Calculated properties

According to r2SCAN+rVV10, SiH(NMe2)3 adsorbed on amorphous Si3N4 with 4.3 NH2 and 4.3 NH per nm² (undissociated, 0.86 molecules/nm²) (remark: one small patch, and a learned potential made the glass; the surface is metastable, as it has a lower form) has an energy cost of deforming the surface to its adsorbed geometry of 0.01 eV, an adsorbate deformation energy of 0.01 eV, an adsorbate-surface interaction energy relative to the deformed fragments of -0.80 eV and an adsorption energy contribution from nonlocal vdW correlation of -0.56 eV. According to transition-state theory on rev-vdW-DF2//r2SCAN+rVV10, the reaction O-H* + HfCl4 → O-HfCl3* + HCl on amorphous Si2N2O surface terminated with 1.7 NH2, 3.4 OH and 3.4 NH groups per nm² (A = 1.18 nm², P = 10 Pa) (remark: this method missed its lab check on sticking probabilities; includes a surface proton's move; its edge-sharing tetrahedra may be unusually reactive; one patch of a glass that a learned potential made; the adsorbed by-product has given its proton to another atom; the saddle may be that of another motion; the slab has a lower form) has a lg(r_net / s⁻¹) per site, competing pathways excluded, T = 150 °C of 1.4, a lg(r_net / s⁻¹) per site, competing pathways excluded, T = 250 °C of 3.6, a lg(r_net / s⁻¹) per site, competing pathways excluded, T = 350 °C of 3.7 and a lg(r_net / s⁻¹) per site, competing pathways excluded, T = 450 °C of 3.2.